| formula | space group | system | method | result | experiment |
|---|---|---|---|---|---|
| SnGeS2 | Pmn21 | Se substituting for S (next to 3 Sn), 1 in 16 | rev-vdW-DF2 | lattice constant a 3.860 Å; lattice constant b 10.93 Å; lattice constant c 4.348 Å; mean distance from the doped site to its 3 nearest neighbours 2.773 Å; change in volume per atom 0.745 % | - |
| geikielite (MgTiO3) | R-3 | - | DFT-PBEsol | lattice constant a 5.050 Å; lattice constant c 13.85 Å; density 3.913 g/cm³; mean distance to the nearest neighbour 1.901 Å; shortest distance between two atoms 1.865 Å | a = 5.053, c = 13.89 Å (ilmenite, powder), density = 3.85 g/cm³ |